[r2SCAN (VASP)] gallium arsenide (GaAs) (F4̄3m, no. 216), He interstitial at a (110) APB, after sliding along the fault plane away from the ideal configuration, defect charge 0, its most favorable bulk site taken as zero (remark: not checked against measurements): site energy ΔE with a coordination shell of 3 Ga and 1 As, 1.0 Å from the central plane of the planar defect = 0.009 eV, site energy ΔE with a coordination shell of 1 Ga and 3 As, 1.0 Å from the central plane of the planar defect = 0.127 eV, E_seg (3.0 Å from the fault midplane, coordinated by 4 Ga) = -0.019 eV, E_seg (7.0 Å from the fault midplane, coordinated by 4 As) = 0.182 eV
[ωB97X-D3(BJ)] the transition state of the gas-phase ligand exchange TiBr4 + SiH2Cl2 → TiHBr3 + SiHBrCl2, singlet path: interatomic distance R(Si-Br) of the incipient bond = 2.44 Å, Mayer bond order of the developing silicon–bromine bond = 0.68